First-principles data

r²SCAN predicts that tetragonal Ca2ZnGe2O7 (space group P-421m, No. 113) has an average electronic dielectric constant of 3.13.

r²SCAN predicts that hexagonal Bi(CO3)F (space group P-62m, No. 189) (remark: has imaginary modes) has a largest imaginary phonon frequency of -129 1/cm, a phonon cut-off frequency ν_max of 1576 1/cm and a highest LO phonon frequency at Γ of 1565 1/cm.

r2SCAN+rVV10 predicts that Ga2Te2Se (space group Cc) has a F_vib(50 K) of 24 meV/atom, a F_vib(100 K) of 18 meV/atom, a F_vib(200 K) of -8 meV/atom, a F_vib(298 K) of -45 meV/atom, a F_vib(600 K) of -201 meV/atom and a F_vib(1000 K) of -468 meV/atom.

r²SCAN predicts that junitoite (CaZn2Si2O7·H2O) (remark: signs depend on the cell's orientation) has an electronic EO coefficient r13^el of -0.22 pm/V, an electronic EO coefficient r42^el of 0.14 pm/V, an electronic EO coefficient r33^el of 0.08 pm/V, an electronic EO coefficient r23^el of 0.14 pm/V and an electronic EO coefficient r51^el of -0.21 pm/V.

r²SCAN predicts that monoclinic CuZnP2O7 (space group C2, No. 5) has an enthalpy of formation of -1.99 eV/atom.

r2SCAN+rVV10 predicts that BaGd2Se4 (space group Pnma) has a barium phonon band centre of 87 1/cm, a gadolinium phonon band centre of 104 1/cm and a selenium phonon band centre of 132 1/cm.

r2SCAN with spin–orbit coupling predicts that valence-band holes in orthorhombic PrRhC2 (space group Amm2, No. 38) (remark: The undoped crystal's own electrons and holes change the coefficient by 10 μV/K or more up to 10²¹ per cm³ at 300 K, up to 10²¹ at 600 K and up to 10²¹ at 900 K, and the second set's often at heavier doping and lower temperature too. Those values, of which some even have their sign reversed, hang on the overlap, and on giving electrons and holes the same relaxation time. r2SCAN can close a real gap) has an absolute Seebeck coefficient S(T = 300 K) at doping level N = 1e+18 cm⁻³ of -7 μV/K, an absolute Seebeck coefficient S(T = 300 K) at doping level N = 1e+19 cm⁻³ of -7 μV/K, an absolute Seebeck coefficient S(T = 300 K) at doping level N = 1e+20 cm⁻³ of -7 μV/K and an absolute Seebeck coefficient S(T = 300 K) at doping level N = 1e+21 cm⁻³ of -6 μV/K.

HSE06 with spin–orbit coupling gives valence-band holes in wurtzite-derived Zn2PN3 a (PF/τ)_max (300 K, abs(S) ≥ 100 μV/K) of 21 ×10¹⁰ W/(m K² s).

HSE06 with spin–orbit coupling gives valence-band holes in rhombohedral CdS (space group R3m, No. 160) an absolute Seebeck coefficient S(T = 600 K) at doping level N = 1e+18 cm⁻³ of 674 μV/K, an absolute Seebeck coefficient S(T = 600 K) at doping level N = 1e+19 cm⁻³ of 476 μV/K, an absolute Seebeck coefficient S(T = 600 K) at doping level N = 1e+20 cm⁻³ of 283 μV/K and an absolute Seebeck coefficient S(T = 600 K) at doping level N = 1e+21 cm⁻³ of 114 μV/K.

r2SCAN+rVV10 gives hexagonal La3CuGeSe7 (space group P63, No. 173) an average on-site IFC (La) of 106 N/m, an average on-site IFC (Cu) of 85 N/m, an average on-site IFC (Ge) of 218 N/m and an average on-site IFC (Se) of 109 N/m.

r2SCAN with spin–orbit coupling predicts that electrons as charge carriers in tetragonal Ag2MgSnTe4 (space group I-4, No. 82) (remark: The undoped crystal's own electrons and holes change the coefficient by 10 μV/K or more up to 10¹⁸ per cm³ at 600 K and up to 10¹⁹ at 900 K, and the second set's often at heavier doping and lower temperature too. Those values hang on the gap, and on giving electrons and holes the same relaxation time. r2SCAN usually makes a gap too narrow. HSE06 gives these bands a gap of 0.89 eV) has an absolute Seebeck coefficient S(T = 300 K) at doping level N = 1e+18 cm⁻³ of -292 μV/K, an absolute Seebeck coefficient S(T = 300 K) at doping level N = 1e+19 cm⁻³ of -170 μV/K, an absolute Seebeck coefficient S(T = 300 K) at doping level N = 1e+20 cm⁻³ of -74 μV/K and an absolute Seebeck coefficient S(T = 300 K) at doping level N = 1e+21 cm⁻³ of -28 μV/K.

r²SCAN gives orthorhombic EuAl2S4 (space group Cccm, No. 66) (T/K = 300) a κ_L along a in a single 100 nm grain of 6.2 W m⁻¹ K⁻¹, a lattice thermal conductivity along the b axis within a single 100 nm grain of 1.4 W m⁻¹ K⁻¹ and a lattice thermal conductivity κ_L of an individual 100 nm crystallite along the c axis of 1.4 W m⁻¹ K⁻¹.

r2SCAN+rVV10 predicts that orthorhombic ZnBeTe2 (space group Pmc21, No. 26) has a F_vib(50 K) of 37 meV/atom, a F_vib(100 K) of 32 meV/atom, a F_vib(200 K) of 12 meV/atom, a F_vib(298 K) of -18 meV/atom, a F_vib(600 K) of -151 meV/atom and a F_vib(1000 K) of -386 meV/atom.

r2SCAN+rVV10 predicts that orthorhombic CuS2F (space group C2221, No. 20) has a copper phonon band centre of 159 1/cm, a sulfur phonon band centre of 273 1/cm and a fluorine phonon band centre of 250 1/cm.

r²SCAN predicts that NiAs-type MnAs has a phonon cut-off frequency ν_max of 269 1/cm, a phonon band center of 162 1/cm, a T_D derived from the average phonon frequency of 311 K, a maximum phonon gap width Δω_max of 0 1/cm, a ZPVE of 30.1 meV/atom and a specific heat at constant volume at 298 K of 0.363 J g⁻¹ K⁻¹.

r²SCAN predicts that InHf3F15 (space group R-3c) (at 300 K) has a frequency at 50% cumulative lattice thermal conductivity for 100 nm grains of 75 1/cm and a frequency at 90% cumulative lattice thermal conductivity for 100 nm grains of 187 1/cm.